Crystal & Method & Remark & Adsorption energy from the free atom (negative if bound) [eV] \\
\hline
isolated Ag adatom on Cu(111) under 1.5% biaxial tensile strain & DFT (PBEsol) & the same calculation in r2SCAN+rVV10 missed its lab check on metal adatoms & -2.632 \\
single Cu atom adsorbed on Pt(100) & RPBE & the same calculation in r2SCAN+rVV10 missed its lab check on metal adatoms & -3.320 \\
a single Au adatom on W(110) under 3% of biaxial compression & RPBE & the same calculation in r2SCAN+rVV10 missed its lab check on metal adatoms & -3.116 \\
isolated Al adatom on Ta(110) under 3% biaxial tensile strain & RPBE & the same calculation in r2SCAN+rVV10 missed its lab check on metal adatoms & -3.383 \\
single Cu adatom on Ir-substituted Al(111) (Ir in 1/4 of the top layer) & DFT (PBEsol) & the same calculation in r2SCAN+rVV10 missed its lab check on metal adatoms; a lower site may have been missed; the adatom is metastable, as it's lower once it enters or rearranges the surface; the adatom is partly embedded, or the surface buckles under it; probably depends on the cell's size; the added element's arrangement is assumed & -4.983 \\
single Rh adatom on TiN(111), with a full layer of O in the places of the next N, and H on one O in three & rev-vdW-DF2 & the same calculation in r2SCAN+rVV10 missed its lab check on metal adatoms; a lower site may have been missed; the adatom is metastable, as it's lower once it enters or rearranges the surface; it has partly or wholly broken a bond of the surface; an idealized termination & -2.923 \\
single Os atom adsorbed on Ru(0001) & r²SCAN+rVV10 & this method missed its lab check on metal adatoms & -6.435 \\